Calculated properties

[HSE] amorphous HfO2 on amorphous InGaZnO4, In atom (bonded to 4 O at 2.03 to 2.12 Å; 3.4 Å from the defect's centre; 5.6 Å into the amorphous InGaZnO4 from the other interface) at an O vacancy (charge +2; 6.3 Å into the amorphous InGaZnO4 from the interface) in a stack (remark: one small model of the interface; includes a wider rearrangement of the stack; atoms move off their sites): net charge on In from ground-state IAO population analysis = 1.20 e